1. clean Si(001)-(2×1) surface, band of the antisymmetric B-H stretch of BH2 bonded to two Ge (one mode per cell) at the reacting site after the step BH3(g) → BH2* + H* (at the two atoms of one dimer (bare Ge and bare Ge)), cell area 2.4 nm²: rev-vdW-DF2 (remark: not checked against measurements; the product may have lower forms) absolute IR intensity A per cell (E-field perpendicular to the surface) 0.0 km/mol
2. SiO2 (amorphous, surface OH: 4.1 nm⁻²), band of the antisymmetric Si-O stretch of O bonded to two Si (one mode per cell) at the reacting site after the step O-H* + SiCl4 → O-SiCl3* + HCl, cell area 1.5 nm²: PBEsol (remark: not checked against measurements; one small patch, and a learned potential made the glass; the product may have lower forms; rough, from few k-points) IR band intensity per simulation cell (sum over both field directions parallel to the surface) 310 km/mol
3. (0001)-oriented β-Si3N4 with 6.0 NH2 and 6.0 NH surface species per nm², band of the symmetric N-C stretch of CH3 bonded to N (mixed with the rock of CH3 bonded to N; 2 modes per cell) at the reacting site after the step N-H* + HfCp(NMe2)3 → N-Hf(C5H5)(NMe2)2* + HNMe2, cell area 1.5 nm²: rev-vdW-DF2 (remark: not checked against measurements; the product may have lower forms) absolute IR intensity A per cell (E-field perpendicular to the surface) 11 km/mol
4. (0001)-oriented α-Al2O3 with a hydroxylated surface (15.3 bridging OH sites/nm²), band of the C-C stretch of CH bonded to two C (the higher in wavenumber of 2 such; one mode per cell) at the reacting site after the step O-H* + Hf(MeCp)2Me(OMe) → O-Hf(MeCp)2(OMe)* + CH4, cell area 1.4 nm²: rev-vdW-DF2 (remark: not checked against measurements; the product may have lower forms) absolute IR intensity A per cell (E-field perpendicular to the surface) 0.0 km/mol